ordered Ba0.5Ca0.5O in No. 62 by r2SCAN → bulk elastic modulus 84 GPa
AgAuSc2O4 in No. 164 by r2SCAN → bulk elastic modulus 143 GPa
Li2TmPd2 in No. 139 by r2SCAN → bulk elastic modulus 55 GPa
V3Sb4 in No. 12 by r2SCAN → bulk elastic modulus 57 GPa